At the transition-state theory on optB88-vdW//r²SCAN+rVV10 level, the reaction Ru(EtCp)2 → C14H17Ru* + H* (by C-H scission; Ru(EtCp)2 = bis(ethylcyclopentadienyl)ruthenium) at a full inhibitor layer of methoxytrimethylsilane (bound by SiMe3(OMe) → SiC4H11O* + ½ H2; 2.5 per nm²) on Ru (0001), bare (1.57 nm² slab cell, gas phase at 10 Pa) (remark: not checked against measurements; an unconfirmed saddle; assumes that the H is carried off; with estimated vibrations) shows a common logarithm of the net per-site reaction rate in s⁻¹ at 150 °C, competition from other reactions ignored of -6.3, a common logarithm of the net per-site reaction rate in s⁻¹ at 250 °C, competition from other reactions ignored of -5.4 and a common logarithm of the net per-site reaction rate in s⁻¹ at 350 °C, competition from other reactions ignored of -4.8.
According to transition-state theory on r²SCAN+rVV10, the reaction SiMe2(nOct)(NMe2) → C12H28NSi* + H* (by C-H scission; SiMe2(nOct)(NMe2) = (dimethylamino)dimethyl(octyl)silane) on Cu (111), bare (1.48 nm² slab cell, gas phase at 10 Pa) (remark: this method missed its lab check on sticking probabilities; assumes that the H is carried off; crowded by its periodic images) has a common logarithm of the net per-site reaction rate in s⁻¹ at 150 °C, competition from other reactions ignored of -0.2, a common logarithm of the net per-site reaction rate in s⁻¹ at 250 °C, competition from other reactions ignored of 2.1, a common logarithm of the net per-site reaction rate in s⁻¹ at 350 °C, competition from other reactions ignored of 1.9 and a common logarithm of the net per-site reaction rate in s⁻¹ at 450 °C, competition from other reactions ignored of 1.1.
According to transition-state theory on ωB97M-V//r²SCAN+rVV10, the reaction Hf(NEtMe)4 → Hf(NEtMe)3* + NEtMe* (with further changes of bonds, opening one of the surface's Si-O bonds; Hf(NEtMe)4 = tetrakis(ethylmethylamido)hafnium) on dehydrated a-SiO2 (1.4 free OH nm⁻², strained and exposed Si) (1.45 nm² slab cell, gas phase at 10 Pa) (remark: r2SCAN+rVV10 missed its lab check on sticking probabilities; a higher saddle may lie on the way; an upper limit; no saddle was found; one patch of a glass that a learned potential made; other bonds change too; the slab has a lower form) has a common logarithm of the net per-site reaction rate in s⁻¹ at 150 °C, competition from other reactions ignored of 4.1, a common logarithm of the net per-site reaction rate in s⁻¹ at 250 °C, competition from other reactions ignored of 4.1, a common logarithm of the net per-site reaction rate in s⁻¹ at 350 °C, competition from other reactions ignored of 4.0 and a common logarithm of the net per-site reaction rate in s⁻¹ at 450 °C, competition from other reactions ignored of 4.0.
According to transition-state theory on optB88-vdW//r²SCAN+rVV10, the reaction O-H* + MoO2Cl2 → O-MoO2Cl* + HCl at a full inhibitor layer of butanethiol (bound by BuSH + OH* → C4H9S* + H2O; 4.1 per nm²), less one molecule per cell, on amorphous MoO3 surface bearing 4.1 OH groups per square nanometer, a model of the native oxide on Mo metal (1.46 nm² slab cell, gas phase at 10 Pa) (remark: not checked against measurements; one patch of a glass that a learned potential made; with estimated vibrations) has a common logarithm of the net per-site reaction rate in s⁻¹ at 250 °C, competition from other reactions ignored of 1.6, a common logarithm of the net per-site reaction rate in s⁻¹ at 400 °C, competition from other reactions ignored of 1.3 and a common logarithm of the net per-site reaction rate in s⁻¹ at 550 °C, competition from other reactions ignored of 1.1.
According to transition-state theory on optB88-vdW//r²SCAN+rVV10, the reaction Ru(tmm)(CO)3 → Ru(tmm)(CO)2* + CO (Ru(tmm)(CO)3 = tricarbonyl(trimethylenemethane)ruthenium) at a full inhibitor layer of ethanol (bound by EtOH + OH* → C2H5O* + H2O; 5.9 per nm²), less one molecule per cell, on amorphous HfO2 film surface with an areal OH density of 6.7/nm² (1.19 nm² slab cell, gas phase at 10 Pa) (remark: not checked against measurements; one patch of a glass that a learned potential made; with estimated vibrations) has a common logarithm of the net per-site reaction rate in s⁻¹ at 150 °C, competition from other reactions ignored of -20.9, a common logarithm of the net per-site reaction rate in s⁻¹ at 250 °C, competition from other reactions ignored of -16.9 and a common logarithm of the net per-site reaction rate in s⁻¹ at 350 °C, competition from other reactions ignored of -14.1.
According to transition-state theory on rev-vdW-DF2//r²SCAN+rVV10, the reaction MoO2Cl2 → MoO2Cl* + Cl* at a full inhibitor layer of HCOOH (bound by HCOOH → CHO2* + ½ H2; 5.6 per nm²) on clean TiN(100) (1.78 nm² slab cell, gas phase at 10 Pa) (remark: not checked against measurements; from a constrained structure, not a true saddle; other bonds change too; the inhibitors move aside, over an unknown barrier; the product can fall back, so it assumes a further step that takes 1 s; with estimated vibrations) has a common logarithm of the net per-site reaction rate in s⁻¹ at 250 °C, competition from other reactions ignored of -17.4, a common logarithm of the net per-site reaction rate in s⁻¹ at 400 °C, competition from other reactions ignored of -15.9 and a common logarithm of the net per-site reaction rate in s⁻¹ at 550 °C, competition from other reactions ignored of -15.6.
At the transition-state theory on optB88-vdW//r²SCAN+rVV10 level, the reaction O-H* + Mo(cht)(CO)3 → O-Mo(CO)3(cht·H)* (Mo(cht)(CO)3 = tricarbonyl(cycloheptatriene)molybdenum) on amorphous Al2O3 film surface with an areal OH density of 7.2/nm² (1.11 nm² slab cell, gas phase at 10 Pa) (remark: r2SCAN+rVV10 missed its lab check on sticking probabilities; a lower path may exist; includes a surface proton's move; one patch of a glass that a learned potential made; the product can fall back, so it assumes a further step that takes 1 s; the slab has a lower form; with estimated vibrations) shows a common logarithm of the net per-site reaction rate in s⁻¹ at 150 °C, competition from other reactions ignored of -8.6, a common logarithm of the net per-site reaction rate in s⁻¹ at 250 °C, competition from other reactions ignored of -9.8, a common logarithm of the net per-site reaction rate in s⁻¹ at 350 °C, competition from other reactions ignored of -10.7 and a common logarithm of the net per-site reaction rate in s⁻¹ at 450 °C, competition from other reactions ignored of -11.3.
At the transition-state theory on r²SCAN+rVV10 level, the reaction MoCl5 → MoCl5* (between the inhibitors) at a full inhibitor layer of butylamine (bound by BuNH2 → C4H10N* + ½ H2; 5.9 per nm²) on bare Mo(110) (1.54 nm² cell, gas at 10 Pa) (remark: not checked against measurements; each molecule is taken to wait as the bound ion; from a constrained structure, not a true saddle; the adsorbed precursor is ionized, so this holds only at about one per cell; the inhibitors move aside, over an unknown barrier; the top may be a constrained point on the way into the layer; with estimated vibrations) shows a common logarithm of the net per-site reaction rate in s⁻¹ at 250 °C, competition from other reactions ignored of -7.2, a common logarithm of the net per-site reaction rate in s⁻¹ at 400 °C, competition from other reactions ignored of -4.3 and a common logarithm of the net per-site reaction rate in s⁻¹ at 550 °C, competition from other reactions ignored of -3.6.
According to transition-state theory on HSE06-D3(BJ)//r²SCAN+rVV10, the reaction O-H* + SiMe2(NMe2)2 → O-SiMe2(NMe2)* + HNMe2 (SiMe2(NMe2)2 = bis(dimethylamino)dimethylsilane) on amorphous TiO2 film surface with an areal OH density of 4.1/nm² (1.46 nm² slab cell, gas phase at 10 Pa) (remark: r2SCAN+rVV10 missed its lab check on sticking probabilities; one patch of a glass that a learned potential made; the saddle may be that of another motion) has a common logarithm of the net per-site reaction rate in s⁻¹ at 150 °C, competition from other reactions ignored of 4.3, a common logarithm of the net per-site reaction rate in s⁻¹ at 250 °C, competition from other reactions ignored of 3.4, a common logarithm of the net per-site reaction rate in s⁻¹ at 350 °C, competition from other reactions ignored of 2.0 and a common logarithm of the net per-site reaction rate in s⁻¹ at 450 °C, competition from other reactions ignored of 1.1.
At the transition-state theory on HSE06-D3(BJ)//r²SCAN+rVV10 level, the reaction O-H* + Hf(MeCp)2Me(OMe) → O-Hf(MeCp)2(OMe)* + CH4 (Hf(MeCp)2Me(OMe) = methoxo(methyl)bis(methylcyclopentadienyl)hafnium) on Cu native-oxide surrogate, Cu2O(100) with 5.6 bridging OH per square nanometer (1.43 nm² slab cell, gas phase at 10 Pa) (remark: r2SCAN+rVV10 missed its lab check on sticking probabilities; with estimated vibrations) shows a common logarithm of the net per-site reaction rate in s⁻¹ at 150 °C, competition from other reactions ignored of 1.0, a common logarithm of the net per-site reaction rate in s⁻¹ at 250 °C, competition from other reactions ignored of 0.2, a common logarithm of the net per-site reaction rate in s⁻¹ at 350 °C, competition from other reactions ignored of -0.4 and a common logarithm of the net per-site reaction rate in s⁻¹ at 450 °C, competition from other reactions ignored of -0.9.
According to transition-state theory on r²SCAN+rVV10, the reaction O-[C3H9Si]* + MoO2Cl2 → O-MoOCl2(O[C3H9Si])* at a full inhibitor layer of (dimethylamino)trimethylsilane (bound by SiMe3(NMe2) + H* → SiC3H9* + C2H7N; 2.7 per nm²), less one molecule per cell, on amorphous WO3 slab with a surface OH density of 4.1 per nm², modeling the native oxide on tungsten (1.46 nm² slab cell, gas phase at 10 Pa) (remark: not checked against measurements; one patch of a glass that a learned potential made; the product can fall back, so it assumes a further step that takes 1 s; with estimated vibrations) has a common logarithm of the net per-site reaction rate in s⁻¹ at 250 °C, competition from other reactions ignored of -9.7, a common logarithm of the net per-site reaction rate in s⁻¹ at 400 °C, competition from other reactions ignored of -9.4 and a common logarithm of the net per-site reaction rate in s⁻¹ at 550 °C, competition from other reactions ignored of -10.4.
According to transition-state theory on HSE06-D3(BJ)//r²SCAN+rVV10, the reaction Si-H* + SiMe3(NMe2) → Si-SiMe3* + HNMe2 (SiMe3(NMe2) = (dimethylamino)trimethylsilane) on β-Si3N4(0001) functionalized with Si-H (6.0 nm⁻²) and NH (6.0 nm⁻²) (1.50 nm² slab cell, gas phase at 10 Pa) (remark: r2SCAN+rVV10 missed its lab check on sticking probabilities; with estimated vibrations) has a common logarithm of the net per-site reaction rate in s⁻¹ at 150 °C, competition from other reactions ignored of -26.1, a common logarithm of the net per-site reaction rate in s⁻¹ at 250 °C, competition from other reactions ignored of -22.0, a common logarithm of the net per-site reaction rate in s⁻¹ at 350 °C, competition from other reactions ignored of -19.3 and a common logarithm of the net per-site reaction rate in s⁻¹ at 450 °C, competition from other reactions ignored of -17.2.
According to transition-state theory on ωB97M-V//r²SCAN+rVV10, the reaction O-H* + Hf(NEtMe)4 → O-Hf(NEtMe)3* + HNEtMe (Hf(NEtMe)4 = tetrakis(ethylmethylamido)hafnium) on hydroxylated monoclinic ZrO2(-111), with 4.5 bridging OH per nm² (1.33 nm² cell, gas at 10 Pa) (remark: r2SCAN+rVV10 missed its lab check on sticking probabilities; includes a rearrangement of the surface; with estimated vibrations) has a common logarithm of the net per-site reaction rate in s⁻¹ at 150 °C, competition from other reactions ignored of 4.1, a common logarithm of the net per-site reaction rate in s⁻¹ at 250 °C, competition from other reactions ignored of 4.1, a common logarithm of the net per-site reaction rate in s⁻¹ at 350 °C, competition from other reactions ignored of 4.0 and a common logarithm of the net per-site reaction rate in s⁻¹ at 450 °C, competition from other reactions ignored of 4.0.
At the transition-state theory on optB88-vdW//r²SCAN+rVV10 level, the reaction BuSH → SH* + C4H9* (BuSH = butanethiol) on Co(0001) with 1 ML of H in fcc hollow sites (0.84 nm² slab cell, gas phase at 10 Pa) (remark: r2SCAN+rVV10 missed its lab check on sticking probabilities; the product can fall back, so it assumes a further step that takes 1 s; with estimated vibrations) shows a common logarithm of the net per-site reaction rate in s⁻¹ at 150 °C, competition from other reactions ignored of -26.4, a common logarithm of the net per-site reaction rate in s⁻¹ at 250 °C, competition from other reactions ignored of -24.0, a common logarithm of the net per-site reaction rate in s⁻¹ at 350 °C, competition from other reactions ignored of -22.4 and a common logarithm of the net per-site reaction rate in s⁻¹ at 450 °C, competition from other reactions ignored of -21.2.
At the transition-state theory on optB88-vdW//r²SCAN+rVV10 level, the reaction O-H* + Ru(EtCp)2 → O-Ru(EtCp)* + EtCpH (Ru(EtCp)2 = bis(ethylcyclopentadienyl)ruthenium) at a full inhibitor layer of acetic acid (bound by AcOH + OH* → C2H3O2* + H2O; 3.9 per nm²), less one molecule per cell, on amorphous Ta2O5 film surface with an areal OH density of 4.7/nm² (1.27 nm² slab cell, gas phase at 10 Pa) (remark: not checked against measurements; no saddle was found; one patch of a glass that a learned potential made; other bonds change too; the products lie above the transition state; the slab has a lower form; with estimated vibrations) shows a common logarithm of the net per-site reaction rate in s⁻¹ at 150 °C, competition from other reactions ignored of -13.4, a common logarithm of the net per-site reaction rate in s⁻¹ at 250 °C, competition from other reactions ignored of -7.3 and a common logarithm of the net per-site reaction rate in s⁻¹ at 350 °C, competition from other reactions ignored of -4.4.
According to transition-state theory on rev-vdW-DF2//r²SCAN+rVV10, the reaction [C2H3O2]* + Hf(OtBu)4 → OtBu* + [C2H3O2]Hf(OtBu)3* (Hf(OtBu)4 = tetrakis(tert-butoxo)hafnium) at a full inhibitor layer of acetic acid (bound by AcOH → C2H3O2* + ½ H2; 7.4 per nm²) on bare W(110) (1.48 nm² cell, gas at 10 Pa) (remark: not checked against measurements; a surface atom is drawn up, over an unknown barrier; from a constrained structure, not a true saddle; the final products' energy is unknown; with estimated vibrations) has a common logarithm of the net per-site reaction rate in s⁻¹ at 150 °C, competition from other reactions ignored of -100.7, a common logarithm of the net per-site reaction rate in s⁻¹ at 250 °C, competition from other reactions ignored of -82.9 and a common logarithm of the net per-site reaction rate in s⁻¹ at 350 °C, competition from other reactions ignored of -70.7.
At the transition-state theory on r²SCAN+rVV10 level, the reaction SiMe2(NMe2)2 → C6H17N2Si* + H* (by C-H scission; SiMe2(NMe2)2 = bis(dimethylamino)dimethylsilane) on bare (001) face of TiSi2 in the C54 structure (Strukturbericht notation) (1.57 nm² slab cell, gas phase at 10 Pa) (remark: this method missed its lab check on sticking probabilities; assumes that the H is carried off; other bonds change too; the slab has a lower form) shows a common logarithm of the net per-site reaction rate in s⁻¹ at 150 °C, competition from other reactions ignored of 1.5, a common logarithm of the net per-site reaction rate in s⁻¹ at 250 °C, competition from other reactions ignored of 0.6, a common logarithm of the net per-site reaction rate in s⁻¹ at 350 °C, competition from other reactions ignored of -0.1 and a common logarithm of the net per-site reaction rate in s⁻¹ at 450 °C, competition from other reactions ignored of -0.5.